DFT results

Within HSEsol, Pd1 Sn1 Ti6 in P3, #143 (remark: doubtful: it includes the strain energy of another functional's geometry) is found to have a ΔE vs. Pm-3 order of -16.52 meV per atom.
Fe1 V3 in Pm-3n, #223 was studied in hybrid DFT (HSE06), where its volume per atom equals 12 Å^3/atom.